Compound	System	Theory	Remark	Result
amorphous Si3N4 with 4.3 NH2 and 4.3 NH per 100 Å² of surface	reaction C4H7O2* + H* → C3H8 + CO2* at a full inhibitor layer of butanoic acid (bound by nPrCOOH + NH2* → C4H7O2* + NH3; 4.3 per nm²), 1.16 nm² surface unit cell	transition-state theory on rev-vdW-DF2//r2SCAN+rVV10	r2SCAN+rVV10 missed its lab check on layers' densities and losses; its edge-sharing tetrahedra may be unusually reactive; one patch of a glass that a learned potential made; the loss may only thin the layer; the slab has a lower form	log10 of the net rate per site in s⁻¹, ignoring competing reactions (150 °C) -25.9; log10 of the net rate per site in s⁻¹, ignoring competing reactions (250 °C) -18.4; log10 of the net rate per site in s⁻¹, ignoring competing reactions (350 °C) -13.3; log10 of the net rate per site in s⁻¹, ignoring competing reactions (450 °C) -9.7
amorphous SiO2 surface with an OH density of 4.1 nm⁻²	reaction O-H* + Hf(MeCp)2Me(OMe) → O-Hf(MeCp)2Me* + MeOH (Hf(MeCp)2Me(OMe) = methoxo(methyl)bis(methylcyclopentadienyl)hafnium) at a full inhibitor layer of acetic acid (bound by AcOH + OH* → C2H3O2* + H2O; 3.4 per nm²), in-plane cell area 1.45 nm², pressure of the gas 10 Pa	transition-state theory on ωB97M-V//r2SCAN+rVV10	not checked against measurements; a spectator ligand has slipped on or left its metal; from a constrained structure, not a true saddle; one patch of a glass that a learned potential made; the slab has a lower form; with estimated vibrations	log10 of the net rate per site in s⁻¹, ignoring competing reactions (150 °C) -19.2; log10 of the net rate per site in s⁻¹, ignoring competing reactions (250 °C) -16.4; log10 of the net rate per site in s⁻¹, ignoring competing reactions (350 °C) -14.6
clean (110) facet of W	reaction [C2H5O]* + HfI4 → I* + [C2H5O]HfI3 at a full inhibitor layer of ethanol (bound by EtOH → C2H5O* + ½ H2; 6.7 per nm²), in-plane cell area 1.48 nm², pressure of the gas 10 Pa	transition-state theory on rev-vdW-DF2//r2SCAN+rVV10	not checked against measurements; a lower path may exist; from a constrained structure, not a true saddle; the separated products may be too high; with estimated vibrations	log10 of the net rate per site in s⁻¹, ignoring competing reactions (150 °C) -6.4; log10 of the net rate per site in s⁻¹, ignoring competing reactions (250 °C) -5.6; log10 of the net rate per site in s⁻¹, ignoring competing reactions (350 °C) -5.0
clean (0001) facet of Ru	reaction NMe3 → C3H8N* + H* (by C-H scission; NMe3 = trimethylamine), in-plane cell area 1.01 nm², pressure of the gas 10 Pa	transition-state theory on optB88-vdW//r2SCAN+rVV10	r2SCAN+rVV10 missed its lab check on sticking probabilities; assumes that the H is carried off	log10 of the net rate per site in s⁻¹, ignoring competing reactions (150 °C) 4.5; log10 of the net rate per site in s⁻¹, ignoring competing reactions (250 °C) 4.5; log10 of the net rate per site in s⁻¹, ignoring competing reactions (350 °C) 4.4; log10 of the net rate per site in s⁻¹, ignoring competing reactions (450 °C) 4.2
amorphous Al2O3 with 7.2 OH per nm², carrying the product of Mo(cht)(CO)3 → Mo(cht)(CO)2* + CO	reaction Mo(cht)(CO)2* + H2 → MoH(CO)2(cht·H)*, in-plane cell area 1.11 nm², pressure of the gas 10 Pa	transition-state theory on r2SCAN+rVV10	not checked against measurements; a higher saddle may lie on the way; one patch of a glass that a learned potential made; the product can fall back, so it assumes a further step that takes 1 s; the slab has a lower form; with estimated vibrations	log10 of the net rate per site in s⁻¹, ignoring competing reactions (150 °C) -17.1; log10 of the net rate per site in s⁻¹, ignoring competing reactions (250 °C) -15.8; log10 of the net rate per site in s⁻¹, ignoring competing reactions (350 °C) -14.9; log10 of the net rate per site in s⁻¹, ignoring competing reactions (450 °C) -14.3
amorphous HfO2 surface with an OH density of 6.7 nm⁻²	reaction [C11H19O2]* + HfCp(NMe2)3 → NMe2* + [C11H19O2]Hf(C5H5)(NMe2)2* (HfCp(NMe2)3 = (cyclopentadienyl)tris(dimethylamido)hafnium) at a full inhibitor layer of 2,2,6,6-tetramethyl-3,5-heptanedione (enol) (bound by Hthd + OH* → C11H19O2* + H2O; 1.7 per nm²), less one molecule per cell,, in-plane cell area 1.19 nm², pressure of the gas 10 Pa	transition-state theory on HSE06-D3(BJ)//r2SCAN+rVV10	not checked against measurements; a product has no bond to the surface, and might desorb; from a constrained structure, not a true saddle; one patch of a glass that a learned potential made; with estimated vibrations	log10 of the net rate per site in s⁻¹, ignoring competing reactions (150 °C) -22.6; log10 of the net rate per site in s⁻¹, ignoring competing reactions (250 °C) -19.0; log10 of the net rate per site in s⁻¹, ignoring competing reactions (350 °C) -16.6